Co4IrRu2Ti (C2/m), zinc substituting for cobalt (ZnCo) (site 1 of 3), 1-in-16 replacement by HSE (remark: doubtful: the cells may be in different spin or electronic states, so their differences needn't come from the stated change) → near-Fermi-level density of states (DOS, window half-width ≈ 0.4 eV) 0.413 states/eV per atom, total spin magnetic moment of the cell 32.99 Bohr magnetons